Calculations on As1 Bi1 O5 Pb1 (P-1) with MACE-MPA-0 (machine-learned potential) yield a shear modulus (Hill average) of 19.47 GPa, a Young's modulus (Hill average) of 47.84 GPa, a highest zone-centre vibration of the computed cell of 780.0 cm⁻¹, a Poisson's ratio (Hill average) of 0.228, a longitudinal speed of sound in a polycrystal of 2.841 km/s and a transverse speed of sound in a polycrystal of 1.686 km/s.
With MACE-MPA-0 (machine-learned potential), we obtain for Cd4 S1 Se1 Te2 (Pm) a shear modulus (Hill average) of 13.14 GPa, a Young's modulus (Hill average) of 35.38 GPa, a highest zone-centre vibration of the computed cell of 245.4 cm⁻¹, an energy of mixing from Cd2SeTe and Cd2STe in the R3m structure of -1.254 meV/atom, a Poisson's ratio (Hill average) of 0.346 and a longitudinal speed of sound in a polycrystal of 3.267 km/s.
With PET-OMat-S (machine-learned potential), we obtain for Al3 Co7 Fe2 (Immm) a shear modulus (Hill average) of 85.68 GPa, a Young's modulus (Hill average) of 223.9 GPa, a highest zone-centre vibration of the computed cell of 354.3 cm⁻¹, an energy of mixing from Fe3Al and Co3Al in the Fm-3m structure of -92.89 meV/atom, a Poisson's ratio (Hill average) of 0.306 and a longitudinal speed of sound in a polycrystal of 6.491 km/s.
With hybrid DFT (HSE06), we obtain for As4 Ga2 Mg1 Sn1 (I-42m) a shear modulus (Hill average) of 34.11 GPa, a Young's modulus (Hill average) of 86.58 GPa, an elastic constant C11 of 91.28 GPa, an elastic constant C12 of 47.03 GPa, an elastic constant C13 of 47.00 GPa and an elastic constant C33 of 97.94 GPa.